Benchmark for As2Te3 (P21/c)

Band gap: expt.: 1.0 eV | calculated: HSE06 1.10 eV; HSE06+D3 0.60 eV; DD-RSH-CAM with spin-orbit coupling 0.99 eV; r2SCAN+rVV10 0.75 eV; G0W0 with spin-orbit coupling 1.24 eV; r2SCAN+D4 0.85 eV; evGW0 1.23 eV; r2SCAN 1.04 eV
Density: expt.: 6.1 g/cm³ | calculated: r2SCAN+D4 5.64 g/cm³; HSE06+D3 6.47 g/cm³; r2SCAN+rVV10 5.73 g/cm³; r2SCAN 5.35 g/cm³
Electron mass: expt.: 0.36 m_e (density-of-states) | calculated: r2SCAN 0.71 m_e